DFT results

Task: estimate the BEEF-vdW result for ε-Cu3Sn in Pmmn.
Answer: density of states N(E) averaged over approximately E_F ± 0.4 eV 0.260 states/eV per atom

Task: estimate the GGA-PBEsol result for AgPtCu2 in P2/m (1 + 1 superlattice).
Answer: density of states N(E) averaged over approximately E_F ± 0.4 eV 0.378 states/eV per atom

Q: What does rev-vdW-DF2 give for rhombohedral tantalum disulphide in R-3m?
A: The density of states N(E) averaged over approximately E_F ± 0.4 eV is 0.460 states/eV per atom.

Q: What does rMS-RPBEl give for trigonal C2TaZr in P-3m1 (superlattice, 3/3 stacking)?
A: The density of states N(E) averaged over approximately E_F ± 0.4 eV is 0.247 states/eV per atom.

Q: What does AM05 give for tetragonal Ca2GePd4Si2Sn in P4mm (superlattice, 2/2 stacking)?
A: The density of states N(E) averaged over approximately E_F ± 0.4 eV is 0.509 states/eV per atom.

Q: What does vdW-DF give for trigonal NbSSe in P3m1 (superlattice, 3/3 stacking)?
A: The density of states N(E) averaged over approximately E_F ± 0.4 eV is 0.560 states/eV per atom.

Q: What does r2SCAN-L give for omega-elemental tantalum?
A: The density of states N(E) averaged over approximately E_F ± 0.4 eV is 1.006 states/eV per atom.

Q: What does r²SCAN give for orthorhombic Al2CoCu2 in Imm2?
A: The density of states N(E) averaged over approximately E_F ± 0.4 eV is 0.442 states/eV per atom.

Task: estimate the optPBE-vdW result for tetragonal CoTa2 in I4/mcm.
Answer: density of states N(E) averaged over approximately E_F ± 0.4 eV 0.921 states/eV per atom

Task: estimate the MVS result for monoclinic AuCuNiSr in Pm (superlattice, 1/1 stacking) (remark: doubtful: the average over energy may be far from the value at the Fermi level itself, and can even change the other way).
Answer: density of states N(E) averaged over approximately E_F ± 0.4 eV 0.531 states/eV per atom

Q: What does r²SCAN give for tetragonal Co2IrMo4Rh in P4/nmm (superlattice, 2/2 stacking)?
A: The density of states N(E) averaged over approximately E_F ± 0.4 eV is 0.644 states/eV per atom.

Q: What does r²SCAN give for Y2Ir2AlGa2 in Cm?
A: The density of states N(E) averaged over approximately E_F ± 0.4 eV is 0.463 states/eV per atom.

Task: estimate the GGA-PBEsol result for hexagonal Ga2Pt4VZr in P-6m2 (superlattice, 1/1 stacking).
Answer: density of states N(E) averaged over approximately E_F ± 0.4 eV 0.524 states/eV per atom, VRH shear modulus G 53.71 GPa, polycrystalline Young's modulus (Hill) 148.2 GPa, highest zone-center phonon frequency of the computed cell 238.5 1/cm, polycrystalline Poisson's ratio ν (Hill average) 0.380 and longitudinal wave velocity of the polycrystalline aggregate 4.498 km s⁻¹

Q: What does r²SCAN give for orthorhombic AgAu2In in Pmmn?
A: The density of states N(E) averaged over approximately E_F ± 0.4 eV is 0.295 states/eV per atom.

Q: What does WC give for MnCo2Ge in Fm-3m?
A: The density of states N(E) averaged over approximately E_F ± 0.4 eV is 0.400 states/eV per atom, the spin polarization near the Fermi level is 65.25 %, the largest local magnetic moment (spin contribution) is 2.913 Bohr magnetons, the MCA energy (positive for easy-axis anisotropy) is 0.000 meV/atom, the uniaxial magnetocrystalline anisotropy constant K_u (positive for easy axis) is 0.000 MJ/m³ and the orbital moment of the most magnetic element is 0.028 Bohr magnetons.
As measured, it has an ordered moment of 3.6 μB (L21, for Mn).

Q: What does r²SCAN give for orthorhombic Al2CoFe2Ga2 in Fmmm (superlattice, 1/1 stacking) (remark: doubtful: the average over energy may be far from the value at the Fermi level itself, and can even change the other way)?
A: The density of states N(E) averaged over approximately E_F ± 0.4 eV is 0.579 states/eV per atom.